Calculations on Be2Ag4SiGeTe8 in Amm2 with PET-OMat-S (machine-learned potential) yield a shear sound speed (polycrystalline) of 1.695 km s⁻¹ and a Θ<sub>D</sub> (elastic) of 183.9 K.
With SevenNet-l3i5 (machine-learned potential), we obtain for In<sub>2</sub>Ga<sub>2</sub>ZnCuO<sub>8</sub> in #6 a shear sound speed (polycrystalline) of 2.695 km s⁻¹ and a Θ<sub>D</sub> (elastic) of 393.5 K.
With GGA-PBEsol, we obtain for CoNi<sub>4</sub>Cu in #123 a shear sound speed (polycrystalline) of 3.270 km s⁻¹ and a Θ<sub>D</sub> (elastic) of 496.6 K.
With r²SCAN, we obtain for Co<sub>2</sub>Al<sub>3</sub> in #139 a shear sound speed (polycrystalline) of 4.107 km s⁻¹ and a Θ<sub>D</sub> (elastic) of 590.8 K.
Calculations on CsLiCu2Br4 in I222 with GGA-PBEsol yield a shear sound speed (polycrystalline) of 1.009 km s⁻¹ and a Θ<sub>D</sub> (elastic) of 107.3 K.
Calculations on Ba<sub>2</sub>Sr<sub>3</sub>CaO<sub>6</sub> in #5 with rigid-ion Morse (force field) yield a shear sound speed (polycrystalline) of 2.699 km s⁻¹ and a Θ<sub>D</sub> (elastic) of 343.7 K.
Calculations on LuSc3C3 in Cc with PET-OMat-S (machine-learned potential) yield a shear sound speed (polycrystalline) of 2.841 km s⁻¹ and a Θ<sub>D</sub> (elastic) of 388.9 K.
Calculations on Zn<sub>2</sub>Hg<sub>3</sub>SeTe<sub>4</sub> in #5 with PET-OMat-S+D3(BJ) (machine-learned potential) yield a shear sound speed (polycrystalline) of 1.522 km s⁻¹ and a Θ<sub>D</sub> (elastic) of 162.0 K.
Calculations on Al<sub>2</sub>Ga<sub>2</sub>Se<sub>3</sub>S<sub>2</sub> in #8 with MACE-MPA-0 (machine-learned potential) yield a shear sound speed (polycrystalline) of 1.953 km s⁻¹ and a Θ<sub>D</sub> (elastic) of 235.0 K.
Calculations on MnCoPt<sub>2</sub>Pd<sub>2</sub>Ni<sub>10</sub> in #139 with MACE-MPA-0 (machine-learned potential) yield a shear sound speed (polycrystalline) of 2.788 km s⁻¹ and a Θ<sub>D</sub> (elastic) of 401.7 K.
Calculations on Ta<sub>2</sub>Nb<sub>2</sub>As<sub>3</sub>P<sub>5</sub> in #1 with GGA-PBEsol yield a shear sound speed (polycrystalline) of 3.744 km s⁻¹ and a Θ<sub>D</sub> (elastic) of 485.6 K.
Calculations on Cu<sub>4</sub>ZnCdGe<sub>2</sub>Te<sub>8</sub> in #5 with PET-MAD-S 1.6 (machine-learned potential) yield a shear sound speed (polycrystalline) of 1.897 km s⁻¹ and a Θ<sub>D</sub> (elastic) of 208.0 K.
With r²SCAN, we obtain for PtNiCuRu in #44 a shear sound speed (polycrystalline) of 2.421 km s⁻¹ and a Θ<sub>D</sub> (elastic) of 346.4 K.
With r²SCAN, we obtain for Y2Ni2AlGa3 in Cm a shear sound speed (polycrystalline) of 3.007 km s⁻¹ and a Θ<sub>D</sub> (elastic) of 384.7 K.
Calculations on MgZn<sub>2</sub>HgSe<sub>2</sub>Te<sub>2</sub> in #6 with r²SCAN yield a shear sound speed (polycrystalline) of 1.841 km s⁻¹ and a Θ<sub>D</sub> (elastic) of 201.9 K.
Calculations on Pb4STeSe2 in P21/m with GFN1-xTB (tight binding) yield a shear sound speed (polycrystalline) of 2.183 km s⁻¹ and a Θ<sub>D</sub> (elastic) of 244.9 K.
With GGA-PBEsol, we obtain for MnGaGe in #129 a shear sound speed (polycrystalline) of 2.856 km s⁻¹ and a Θ<sub>D</sub> (elastic) of 390.1 K.
With MEAM (force field), we obtain for Cr<sub>3</sub>FeCo<sub>4</sub> in #42 a shear sound speed (polycrystalline) of 2.422 km s⁻¹ and a Θ<sub>D</sub> (elastic) of 362.3 K.
Calculations on Y<sub>7</sub>LuC<sub>3</sub>N in #160 with PET-MAD-S 1.6 (machine-learned potential) yield a shear sound speed (polycrystalline) of 2.362 km s⁻¹ and a Θ<sub>D</sub> (elastic) of 277.3 K.
Calculations on ZnCdSe4 in P21/c with MACE-MPA-0 (machine-learned potential) yield a shear sound speed (polycrystalline) of 1.837 km s⁻¹ and a Θ<sub>D</sub> (elastic) of 213.4 K.
With MACE-MPA-0 (machine-learned potential), we obtain for ScNbFeSiGe in #8 a shear sound speed (polycrystalline) of 3.343 km s⁻¹ and a Θ<sub>D</sub> (elastic) of 443.2 K.
Calculations on Hf3TiNi4Si4 in P-43m with MACE-MPA-0 (machine-learned potential) yield a shear sound speed (polycrystalline) of 3.039 km s⁻¹ and a Θ<sub>D</sub> (elastic) of 404.2 K.
Calculations on orthorhombic TiAlO₃ in Pnma with SevenNet-0 (machine-learned potential) yield a shear sound speed (polycrystalline) of 4.480 km s⁻¹ and a Θ<sub>D</sub> (elastic) of 710.9 K.
Calculations on LaYCoIn in Cmc21 with PET-OMat-S (machine-learned potential) yield a shear sound speed (polycrystalline) of 1.873 km s⁻¹ and a Θ<sub>D</sub> (elastic) of 211.3 K.